Simulation summary

ordered Sn0.75Si0.25O2 (space group Immm, #71) by HSE06@PBE => calculated band gap 3.3 eV
B1 ZnO by HSEsol => calculated band gap 2.6 eV; vs experiment: ZnO (P63mc): band gap = 3.44 eV (0 K, direct)
LiI (space group Fm-3m, #225), under biaxial strain of -0.75% in the (001) plane by GGA-PBEsol => calculated band gap 4.3 eV; vs experiment: unstrained LiI (Fm-3m): band gap = 5.9 eV
ordered Si0.5Ge0.25Sn0.25 (space group P-4m2, #115), (001) in-plane biaxial strain of -1.5%, no out-of-plane cell relaxation by DFT-LDA => calculated band gap 0.2 eV